With r2SCAN, we obtain for tetragonal PtMn2Ta [P4/mmm] a CIELAB lightness of 81, a color coordinate a* of -2, a CIELAB b* of 3 and a metric chroma C*_ab of 3.
Calculations on orthorhombic GaPt3Y4 [Pmm2] with r2SCAN yield a CIELAB lightness of 73, a color coordinate a* of 2, a CIELAB b* of -1 and a metric chroma C*_ab of 3.
Calculations on monoclinic Ga2Au4Y3 [C2/m] with r2SCAN yield a CIELAB lightness of 77, a color coordinate a* of 1, a CIELAB b* of 9 and a metric chroma C*_ab of 9.
Calculations on monoclinic SnIrBa [P21/c] with r2SCAN yield a CIELAB lightness of 71, a color coordinate a* of 3, a CIELAB b* of 1 and a metric chroma C*_ab of 3.
With r2SCAN, we obtain for tetragonal Ga2ZrSc2 [P4/mbm] a CIELAB lightness of 71, a color coordinate a* of 6, a CIELAB b* of 2 and a metric chroma C*_ab of 6.
With r2SCAN, we obtain for Rh5AuZn6 [Immm] a CIELAB lightness of 79, a color coordinate a* of -2, a CIELAB b* of 2 and a metric chroma C*_ab of 3.
Calculations on monoclinic Hf3ScC4 [P2/c] with r2SCAN yield a CIELAB lightness of 73, a color coordinate a* of 2, a CIELAB b* of 8 and a metric chroma C*_ab of 8.
Calculations on orthorhombic Ga3Pt5Sr [Cmcm] with r2SCAN yield a CIELAB lightness of 79, a color coordinate a* of 0.00, a CIELAB b* of 3 and a metric chroma C*_ab of 3.
With r2SCAN, we obtain for tetragonal AlIr2NbSr [I-4m2] a CIELAB lightness of 75, a color coordinate a* of 1, a CIELAB b* of 3 and a metric chroma C*_ab of 3.
Calculations on tetragonal La2CaSi2 [P4/mbm] with r2SCAN yield a CIELAB lightness of 75, a color coordinate a* of 4, a CIELAB b* of 1 and a metric chroma C*_ab of 4.
With r2SCAN, we obtain for tetragonal Ir6CrMo [P4/mmm] a CIELAB lightness of 85, a color coordinate a* of 0.00, a CIELAB b* of -1 and a metric chroma C*_ab of 1.
With r2SCAN, we obtain for orthorhombic SnAu10Ca [Pmmm] a CIELAB lightness of 80, a color coordinate a* of 3, a CIELAB b* of 6 and a metric chroma C*_ab of 7.
With r2SCAN, we obtain for tetragonal SnGaAu2Ba [P4/nmm] a CIELAB lightness of 83, a color coordinate a* of 0.00, a CIELAB b* of 4 and a metric chroma C*_ab of 4.
Calculations on hexagonal AlSc6Sb2 [P-62m] with r2SCAN yield a CIELAB lightness of 71, a color coordinate a* of 6, a CIELAB b* of 6 and a metric chroma C*_ab of 9.
Calculations on tetragonal Cu4MgCa2 [I4/mcm] with r2SCAN yield a CIELAB lightness of 83, a color coordinate a* of -1, a CIELAB b* of 7 and a metric chroma C*_ab of 7.
With r2SCAN, we obtain for CaGaAl2 [Pnma] a CIELAB lightness of 79, a color coordinate a* of -2, a CIELAB b* of -2 and a metric chroma C*_ab of 3.
Calculations on tetragonal BiLa4Se3 [I4/mmm] with r2SCAN+rVV10 yield a CIELAB lightness of 54, a color coordinate a* of -1, a CIELAB b* of -1 and a metric chroma C*_ab of 2.
With r2SCAN, we obtain for CaMo2B6 [Immm] a CIELAB lightness of 74, a color coordinate a* of 2, a CIELAB b* of 5 and a metric chroma C*_ab of 5.
With r2SCAN+rVV10, we obtain for tetragonal YLa2P2 [P4/mbm] a CIELAB lightness of 65, a color coordinate a* of -2, a CIELAB b* of -6 and a metric chroma C*_ab of 7.
Calculations on orthorhombic PdSi2P3 [Imm2] with r2SCAN yield a CIELAB lightness of 70, a color coordinate a* of -1, a CIELAB b* of -5 and a metric chroma C*_ab of 5.
With r2SCAN, we obtain for hexagonal PtCaSb [P-6m2] a CIELAB lightness of 68, a color coordinate a* of -4, a CIELAB b* of -1 and a metric chroma C*_ab of 4.
With r2SCAN, we obtain for hexagonal SnZnTi6 [P-6m2] a CIELAB lightness of 79, a color coordinate a* of 1, a CIELAB b* of 4 and a metric chroma C*_ab of 4.
Calculations on Y4SbTe3 [Pm-3m] with r2SCAN+rVV10 yield a CIELAB lightness of 52, a color coordinate a* of -1, a CIELAB b* of -8 and a metric chroma C*_ab of 8.
With r2SCAN, we obtain for tetragonal InPd6Sb [P4/mmm] a CIELAB lightness of 85, a color coordinate a* of 0.00, a CIELAB b* of 3 and a metric chroma C*_ab of 3.